First-principles data

silver ruthenium fluoride AgRuF$_6$ [P$\bar{3}$1c]
functional: r²SCAN
hole effective mass m$_h$* in the (001) plane: 18 mₑ
effective hole mass along the crystallographic c axis: 14 mₑ

VOI [Pmmn]
functional: r²SCAN+U+rVV10
m*$_h$,b: 0.38 mₑ
hole effective mass along the a axis: 0.97 mₑ